DFT (PBEsol) predicts that NbAg3 [P4/nmm] has a DOS within ~0.2 eV of EF of 0.497 states/eV per atom.
DFT (PBEsol) predicts that Ti4N3O [Cmmm] (in the Ti4C3O lattice) has a DOS within ~0.2 eV of EF of 0.408 states/eV per atom.